## Cs4RuO4 (C2/m), (010) surface, 9.9 Å film
DFT (r2SCAN) results
VBM depth below vacuum: 2.98 eV

## SrAgCrTe₃ (strontium silver chromium telluride) (P2₁/m), (010) facet, 8.4 Å thick film
TASK results
VBM depth below vacuum: 4.54 eV

## Ca₂AuN (calcium gold nitride) (Cmcm), (110) facet, 10.3 Å thick film
r²SCAN+D4 results
VBM depth below vacuum: 2.52 eV

## PtSSe (R3̄m), two-dimensional (2D) nanosheet, 4L
optB88-vdW results
VBM depth below vacuum: 5.55 eV

## BaAg₄As₂ (barium silver arsenide) (P4₂/mnm), (001) facet, 4.3 Å thick film
DFT (r2SCAN) results
VBM depth below vacuum: 2.91 eV

## Ge(001) slab (P4₂/mnm), hydrogen-terminated film, 10.0 Å thick
DFT-PBEsol results
VBM depth below vacuum: 5.01 eV

## ScCuSSe (C2/m), (100) surface, 12.4 Å film
hybrid DFT (HSE06) results
VBM depth below vacuum: 5.20 eV

## zinc blende InP(110) slab, 18.7 Å thick film
mBEEF results
VBM depth below vacuum: 5.62 eV
expt.: ionisation energy = 5.77 eV (single crystal, (110) face, 1x1 surface)

## BaGaAlTe₄ (barium gallium aluminum telluride), (100)-cut slab, approximately 8 Å thick, indexed in the ordered unit cell, with S on the outermost Te sites
DFT-PBEsol results
VBM depth below vacuum: 5.52 eV

## Ag2SiTe3 (Cc), (010) surface, 19.9 Å film
r²SCAN+D3(BJ)-ATM results
VBM depth below vacuum: 5.17 eV

## gamma-CuI(110) slab, 8.4 Å thick film
DFT (r2SCAN) results
VBM depth below vacuum: 4.82 eV
expt.: CuI (F-43m): ionisation energy = 6 eV (photoemission threshold)

## SnSSe(110) slab (F4̄3m), 9.4 Å thick film
HISS results
VBM depth below vacuum: 6.46 eV

## In2Ga3AsSb4 (R3m), (11-20) surface, 8.8 Å film
DFT-PBEsol results
VBM depth below vacuum: 4.64 eV

## Hf3TiS4Se4 (Pm), sheet, 2 layers
rev-vdW-DF2 results
VBM depth below vacuum: 5.84 eV

## RbSnCl₂I(001) slab (P2₁/m), 8.2 Å thick film
PBEsol+D3(BJ) results
remark: doubtful: the cell's symmetry or starting geometry may have kept it from a lower structure
VBM depth below vacuum: 5.29 eV

## Cu₂ZrSSeTe(001) slab (C2/m), 7.0 Å thick film
HSEsol results
VBM depth below vacuum: 4.69 eV

## Cd₂HgTe₃ (cadmium mercury telluride) (Pmn2₁), (100) facet, 4.6 Å thick film
hybrid DFT (HSE06) results
VBM depth below vacuum: 5.71 eV

## CaPtP (calcium platinum phosphide) (Pmc2₁), (110) facet, 3.8 Å thick film
rev-vdW-DF2 results
VBM depth below vacuum: 2.78 eV

## K2MnH6 (Fm-3m), (110) surface, 8.6 Å film
DFT-PBEsol results
VBM depth below vacuum: 5.24 eV

## Rb₂LiAs (rubidium lithium arsenide) (Cmcm), (010) facet, 8.2 Å thick film
hybrid DFT (HSE06) results
VBM depth below vacuum: 1.35 eV

## CsScS2 (P63/mmc), (11-20) surface, 5.7 Å film
HISS results
VBM depth below vacuum: 4.65 eV

## BaZnOS(112̄0) slab (P3m1), 8.0 Å thick film
hybrid DFT (HSE06) results
VBM depth below vacuum: 5.09 eV

## Y₂ScN₃ (yttrium scandium nitride) (P3̄m1), (112̄0) facet, 8.4 Å thick film
DFT (LDA) results
VBM depth below vacuum: 3.13 eV

## Fr₅Br₂I₃(110) slab (C2/m), 20.3 Å thick film
HSE12 results
VBM depth below vacuum: 6.02 eV